Computed values

[r2SCAN meta-GGA] Co₂In₃ (P-3m1, No. 164), point defect Inᵢ×, 30-atom cell: largest host-atom relaxation distance = 0.355 Å
[r2SCAN meta-GGA] Au₄Ag (I4/mmm, No. 139), point defect Mg_Ag, 1 in 5: density of electronic states g(E) within roughly 0.4 eV on either side of the Fermi level = 0.251 states/eV per atom
[PET-MAD-S 1.6 (machine-learned potential)] Pb₄SSeTe₂ (P2/m, No. 10), point defect V_Pb× (next to 2 S, 1 Se and 3 Te), 32-atom cell, from the pure elements: formation enthalpy = 1.31 eV
[HSE12s+SOC] BaMgAuZn (R3m, No. 160), (11-20) face, 9.4 Å film: electron work function = 3.06 eV
[SevenNet-0 (machine-learned potential)] Ga₅PAs₄ (Imm2, No. 44): Debye temperature (elastic) = 280.3 K
[r²SCAN+SOC] Mg₂CdZnTe₄ (R3m, No. 160), (11-20) face, 6.7 Å film (remark: doubtful: it includes the strain energy of another functional's geometry): E_surf = 0.34 J m⁻²
[GAM] VCoSi (P6₃mc, No. 186): density of electronic states g(E) within roughly 0.4 eV on either side of the Fermi level = 0.624 states/eV per atom
[TASK] Cr₃Ge (Pm-3n, No. 223), point defect Pd_Ge, 12.5% Pd: density of electronic states g(E) within roughly 0.4 eV on either side of the Fermi level = 0.711 states/eV per atom